Calculations on Si substituting for Sn in A15 Mo3Sn [Pm-3n] (1 in 8) with r2SCAN meta-GGA yield an a of 5.069 angstrom, an avg. dopant–NN distance (12 neighbors) of 2.756 angstrom and a volumetric strain based on volume per atom of -1.412 %.

Calculations on Mn substituting for Fe in BaFe2Al9 [P6/mmm] (16.7% Mn) with DFT (PBEsol) yield an a of 7.968 angstrom, a lattice parameter c of 3.885 angstrom, an avg. dopant–NN distance (9 neighbors) of 2.476 angstrom and a volumetric strain based on volume per atom of 0.443 %.

Calculations on Zr substituting for Ti in NiAs-type TiSe [P63/mmc] (1 in 18) with r2SCAN meta-GGA yield an a of 3.436 angstrom, a lattice parameter c of 6.784 angstrom, an avg. dopant–NN distance (6 neighbors) of 2.671 angstrom and a volumetric strain based on volume per atom of 1.089 %.

With r2SCAN meta-GGA, we obtain for PtZn3 [Pm-3m] an a of 3.823 angstrom.

With r2SCAN meta-GGA, we obtain for selenium substituting for zinc in zinc-blende ZnS (1 in 27) an a of 5.414 angstrom, an avg. dopant–NN distance (4 neighbors) of 2.630 angstrom and a volumetric strain based on volume per atom of 1.359 %.

Calculations on SrIn2P2 [R-3m] with r2SCAN meta-GGA yield an a of 4.129 angstrom, a lattice parameter c of 26.86 angstrom, a mass per unit volume of 4.762 g/cm³, a mean NN distance of 2.728 angstrom and a shortest interatomic distance of 2.639 angstrom.

With r2SCAN+D3(BJ), we obtain for W substituting for Mo (next to 6 S) in MoVS3Te [P-6m2] (1 in 6) an a of 3.254 angstrom, a lattice parameter c of 25.27 angstrom, an avg. dopant–NN distance (6 neighbors) of 2.415 angstrom and a volumetric strain based on volume per atom of 0.050 %.

Calculations on platinum substituting for gold in Zr2AuAg [I4/mmm] (1 in 8) with r2SCAN meta-GGA yield an a of 4.290 angstrom, a lattice parameter c of 8.425 angstrom, an avg. dopant–NN distance (12 neighbors) of 2.988 angstrom and a volumetric strain based on volume per atom of -0.345 %.

With r2SCAN meta-GGA, we obtain for TiPtAuCu [I-4m2] an a of 3.928 angstrom, a lattice parameter c of 7.667 angstrom, a mass per unit volume of 14.14 g/cm³, a mean NN distance of 2.744 angstrom and a shortest interatomic distance of 2.744 angstrom.

With r2SCAN meta-GGA, we obtain for Sc3Cu [Immm] an a of 3.372 angstrom, a lattice parameter b of 4.827 angstrom, a lattice parameter c of 10.22 angstrom, a mass per unit volume of 3.960 g/cm³, a mean NN distance of 2.770 angstrom and a shortest interatomic distance of 2.712 angstrom.

Calculations on LaCuZr2N4 [P21/m] with r2SCAN meta-GGA yield an a of 3.330 angstrom, a lattice parameter b of 11.24 angstrom and a lattice parameter c of 5.763 angstrom.

With HSE06 hybrid DFT, we obtain for TiC2O6 [P21/c] an a of 4.746 angstrom, a lattice parameter b of 7.955 angstrom and a conventional unit-cell parameter β of 121.1 deg.

Calculations on boron substituting for copper (site 2 of 2) in enargite-type copper selenophosphate (8.33% B) with r2SCAN meta-GGA yield an a of 7.852 angstrom, a lattice parameter b of 6.653 angstrom, a lattice parameter c of 6.331 angstrom and a volumetric strain based on volume per atom of 1.184 %.

With r2SCAN meta-GGA, we obtain for Ca substituting for La in LaYbS3 [Cmcm] (1 in 6) an a of 3.981 angstrom, a lattice parameter b of 13.05 angstrom, a lattice parameter c of 9.317 angstrom, an avg. dopant–NN distance (8 neighbors) of 3.115 angstrom and a volumetric strain based on volume per atom of 0.705 %.

With DFT (PBEsol), we obtain for Ti substituting for Zr (6-fold site) in Zr10FeSb5 [C2] (1 in 20) an a of 12.30 angstrom, a lattice parameter b of 11.03 angstrom, a lattice parameter c of 5.435 angstrom, an avg. dopant–NN distance (6 neighbors) of 2.780 angstrom and a volumetric strain based on volume per atom of -0.905 %.

Calculations on bismuth substituting for tin in Na2CoSnO4 [P2/m] (1 in 4) with r2SCAN meta-GGA yield an a of 5.495 angstrom, a lattice parameter b of 3.157 angstrom, a lattice parameter c of 5.687 angstrom, an avg. dopant–NN distance (6 neighbors) of 2.284 angstrom and a volumetric strain based on volume per atom of 2.561 %.

Calculations on TiPdAu [I4mm] with r2SCAN meta-GGA yield an a of 3.354 angstrom, a lattice parameter c of 8.513 angstrom, a mass per unit volume of 12.18 g/cm³, a mean NN distance of 2.721 angstrom and a shortest interatomic distance of 2.711 angstrom.

Calculations on selenium substituting for oxygen in lithium niobite (LiNbO2) (1 in 16) with r2SCAN meta-GGA yield an a of 2.943 angstrom, a lattice parameter c of 10.80 angstrom, an avg. dopant–NN distance (6 neighbors) of 2.392 angstrom and a volumetric strain based on volume per atom of 6.351 %.

With r2SCAN meta-GGA, we obtain for manganese substituting for gold in Co2AuS4 [I41/amd] (1 in 4) an a of 6.827 angstrom, a lattice parameter c of 9.660 angstrom, an avg. dopant–NN distance (4 neighbors) of 2.328 angstrom and a volumetric strain based on volume per atom of -0.233 %.

With DFT (PBEsol), we obtain for a slab model of the (100) surface of Fe5Pt5Pd2 (about 12 Å thick (on the ordered crystal's own axes)) an a of 2.707 angstrom, a lattice parameter b of 10.07 angstrom, a mean NN distance of 2.559 angstrom and a thickness d from the bottommost to the topmost atom of 10.65 angstrom.

With r2SCAN meta-GGA, we obtain for lithium substituting for gold in Be12Au [I4/mmm] (1 in 4) an a of 7.332 angstrom, a lattice parameter c of 4.239 angstrom, an avg. dopant–NN distance (20 neighbors) of 2.694 angstrom and a volumetric strain based on volume per atom of -0.264 %.

Calculations on zinc substituting for lithium in LiBaSb [P63/mmc] (1 in 8) with r2SCAN meta-GGA yield an a of 4.878 angstrom, an avg. dopant–NN distance (3 neighbors) of 2.792 angstrom and a volumetric strain based on volume per atom of -0.697 %.

With r2SCAN meta-GGA, we obtain for tin substituting for lead in lead sulfide [P63/mmc] (1 in 18) an a of 4.116 angstrom, a lattice parameter c of 7.331 angstrom, an avg. dopant–NN distance (6 neighbors) of 2.951 angstrom and a volumetric strain based on volume per atom of -0.371 %.

With r2SCAN meta-GGA, we obtain for Pd substituting for Au (7-fold site) in Au3Sn2Sb2 [C2/m] (1 in 12) an a of 12.85 angstrom, a lattice parameter b of 4.393 angstrom, a lattice parameter c of 7.158 angstrom, an avg. dopant–NN distance (7 neighbors) of 2.763 angstrom and a volumetric strain based on volume per atom of -0.933 %.